Simulation summary

MnAu2Zn3 (Cmmm, no. 65) was studied in DFT (r2SCAN), where its bare plasma frequency ωpl equals 4.33 eV, its √⟨v_F²⟩ equals 6.19 ×10⁵ m/s, its interconnect figure of merit ρλ equals 17.4 ×10⁻¹⁶ Ω m², its plasma frequency along the direction where it is lowest equals 3.93 eV, its max. plasma freq. equals 4.92 eV and its ρλ product along the best axis equals 14.8 ×10⁻¹⁶ Ω m². Within DFT (r2SCAN), CsLiCl2F8 (C2/m, no. 12) is found to have a CBM effective mass of 1.50 m₀. Ir2TiAl (I4/mmm) was studied in DFT (r2SCAN), where its Fermi-level density of states g(EF) in the presence of SOC equals 0.23 per eV per atom and its E_coh (SOC) equals 6.31 eV atom⁻¹. Within DFT (r2SCAN), Be3(PO4)2 (beryllium phosphate) (C2/c, no. 15) is found to have a ratio of bulk to shear moduli (K/G) of 1.53, a longitudinal sound velocity of 8.59 km/s, a transverse sound velocity of 5.08 km/s, a Debye-averaged speed of sound of 5.62 km/s, a ΘD of 786 K and a minimal lattice thermal conductivity (k_min) of 2.3 W/m-K. Within r²SCAN+rVV10, Mg2GeBi (R3m, no. 160) is found to have an EFG Vzz (Ge) of 12.7 ×10²¹ V/m², a η of the EFG at Ge of 0.00, an abs(CQ) for Ge of 60.2 MHz, a highest pure quadrupole resonance frequency of germanium of 10.0 MHz, an EFG Vzz (Bi) of 28.6 ×10²¹ V/m² and a η of the EFG at Bi of 0.00. Within DFT (r2SCAN), PbZrO3 (PZO) (P2_1/c, no. 14) is found to have an O 2p electron count per atom (filled states) of 4.9 and a DOS-weighted average of E − E_VBM over occupied O 2p states of -2.23 eV. CaYbNBr (R3m, no. 160) was studied in DFT (r2SCAN), where its E_form equals -1.66 eV atom⁻¹. Within DFT (r2SCAN), La3ZnIn3 (C2/m, no. 12) is found to have a DOS at the Fermi level of 0.56 per eV per atom. KNaVSe3 (C2/c) was studied in r²SCAN+rVV10 shifted to the HSE06 gap, where its calculated absorption onset energy minus bandgap equals 0.30 eV, its direct optical absorption onset E_onset at 10 μm⁻¹ equals 2.19 eV, its coefficient of direct absorption for 589 nm light equals 4.7 per μm and its theoretical maximum power conversion efficiency of a 0.5 μm thick solar cell from direct absorption equals 23.8 %. Within r²SCAN+U, MgGaTiO4 (P4_122, no. 91) is found to have an avg. Bader charge (Mg) of 1.75 e, an avg. Bader charge (Ga) of 1.92 e, an avg. Bader charge (Ti) of 2.05 e and an avg. Bader charge (O) of -1.43 e. Within r²SCAN+rVV10, RbBeAs (C2/m, no. 12) is found to have an EFG Vzz (Rb) of 2.67 ×10²¹ V/m², a η of the EFG at Rb of 0.28, an abs(CQ) for Rb of 8.60 MHz, a highest pure quadrupole resonance frequency of rubidium of 4.36 MHz, an EFG Vzz (Be) of 0.85 ×10²¹ V/m² and a η of the EFG at Be of 0.21. Within r²SCAN with spin–orbit coupling, K2CeCl6 (C2/m, no. 12) is found to have a spin splitting of the valence band of 0.00 meV, a valence-band spin-splitting coefficient α of 0.00 eV Å, a spin-splitting energy ΔE (CB) of 0.00 meV and a conduction-band spin-splitting constant α of 0.00 eV Å. ScNiGaN (P4/nmm, no. 129) was studied in DFT (r2SCAN), where its Sc 3d electron count per atom (filled states) equals 1.5, its Sc 3d-band center vs. EF (occupied states) equals -3.77 eV, its Ni 3d electron count per atom (filled states) equals 8.9, its Ni 3d-band center vs. EF (occupied states) equals -1.88 eV, its Ga 4s electron count per atom (filled states) equals 1.2 and its Ga 4s-band center vs. EF (occupied states) equals -7.14 eV. FrZn2HP2O8 (Cmce, no. 64) was studied in DFT (r2SCAN), where its E above hull equals 0.0 meV/atom, its mass density equals 4.35 g/cm3 and its heat of formation with spin-orbit effects included equals -2.136 eV atom⁻¹. Within r²SCAN+U, Li4CrGeO6 (C2, no. 5) is found to have a Cr 3d electron count per atom (filled states) of 3.9, a DOS-weighted average of E − E_VBM over occupied Cr 3d states of -3.08 eV, a Ge 4s electron count per atom (filled states) of 0.6, a DOS-weighted average of E − E_VBM over occupied Ge 4s states of -7.66 eV, a Ge 4p electron count per atom (filled states) of 0.9 and a DOS-weighted average of E − E_VBM over occupied Ge 4p states of -5.04 eV. Within hybrid DFT (HSE06), LiUIBr4 (C2/m, no. 12) is found to have a calculated bandgap of 2.76 eV.